DFT results

[r²SCAN+rVV10] Br3Cl3Zr2 [#6]: mean net atomic charge of Zr from Bader analysis = 1.93 e, mean net atomic charge of Br from Bader analysis = -0.61 e, mean net atomic charge of Cl from Bader analysis = -0.67 e
[r2SCAN meta-GGA] AlInLa [#187]: mean net atomic charge of La from Bader analysis = 1.43 e, mean net atomic charge of In from Bader analysis = -1.73 e, mean net atomic charge of Al from Bader analysis = 0.31 e
[r2SCAN meta-GGA] MgIr2Ga [Fm-3m]: mean net atomic charge of Mg from Bader analysis = 1.63 e, mean net atomic charge of Ir from Bader analysis = -1.20 e, mean net atomic charge of Ga from Bader analysis = 0.78 e
[r2SCAN meta-GGA] Li2SrSnS4 [I-42m]: mean net atomic charge of Li from Bader analysis = 0.89 e, mean net atomic charge of Sr from Bader analysis = 1.59 e, mean net atomic charge of Sn from Bader analysis = 1.61 e, mean net atomic charge of S from Bader analysis = -1.25 e
[r²SCAN+U] CrO6ScSr3 [#167]: mean net atomic charge of Sr from Bader analysis = 1.58 e, mean net atomic charge of Sc from Bader analysis = 2.00 e, mean net atomic charge of Cr from Bader analysis = 1.77 e, mean net atomic charge of O from Bader analysis = -1.42 e
[r2SCAN meta-GGA] Fe14MoSi [#65]: mean net atomic charge of Mo from Bader analysis = 0.30 e, mean net atomic charge of Fe from Bader analysis = 0.01 e, mean net atomic charge of Si from Bader analysis = -0.40 e
[r2SCAN meta-GGA] Fr4Tl5As [I4]: mean net atomic charge of Fr from Bader analysis = 0.68 e, mean net atomic charge of Tl from Bader analysis = -0.36 e, mean net atomic charge of As from Bader analysis = -0.92 e
[r²SCAN+rVV10] RbNaPdSb2 [Cmcm]: mean net atomic charge of Rb from Bader analysis = 0.74 e, mean net atomic charge of Na from Bader analysis = 0.82 e, mean net atomic charge of Pd from Bader analysis = -0.45 e, mean net atomic charge of Sb from Bader analysis = -0.55 e
[r2SCAN meta-GGA] EuTaO4 [P2/c]: mean net atomic charge of Eu from Bader analysis = 2.17 e, mean net atomic charge of Ta from Bader analysis = 2.97 e, mean net atomic charge of O from Bader analysis = -1.28 e
[r2SCAN meta-GGA] K5ThF9 [Cmc21]: mean net atomic charge of K from Bader analysis = 0.89 e, mean net atomic charge of Th from Bader analysis = 2.99 e, mean net atomic charge of F from Bader analysis = -0.83 e
[r²SCAN+U+rVV10] MoCl4 [P-31m]: mean net atomic charge of Mo from Bader analysis = 1.96 e, mean net atomic charge of Cl from Bader analysis = -0.49 e
[r2SCAN meta-GGA] O6Sr3U [#14]: mean net atomic charge of Sr from Bader analysis = 1.61 e, mean net atomic charge of U from Bader analysis = 2.93 e, mean net atomic charge of O from Bader analysis = -1.30 e
[r²SCAN+rVV10] delta-BrH4N: mean net atomic charge of N from Bader analysis = -1.16 e, mean net atomic charge of H from Bader analysis = 0.48 e, mean net atomic charge of Br from Bader analysis = -0.75 e
[r2SCAN meta-GGA] Al4Ir3PtY2 [#115]: mean net atomic charge of Y from Bader analysis = 1.84 e, mean net atomic charge of Ir from Bader analysis = -3.12 e, mean net atomic charge of Pt from Bader analysis = -2.06 e, mean net atomic charge of Al from Bader analysis = 1.93 e
[r2SCAN meta-GGA] Y8RhAg2 [C2/m]: mean net atomic charge of Y from Bader analysis = 1.12 e, mean net atomic charge of Rh from Bader analysis = -3.47 e, mean net atomic charge of Ag from Bader analysis = -2.74 e
[r²SCAN+rVV10] C8H5ClN2O2 [P21/c]: mean net atomic charge of C from Bader analysis = 0.33 e, mean net atomic charge of H from Bader analysis = 0.29 e, mean net atomic charge of O from Bader analysis = -0.99 e, mean net atomic charge of N from Bader analysis = -0.95 e, mean net atomic charge of Cl from Bader analysis = -0.26 e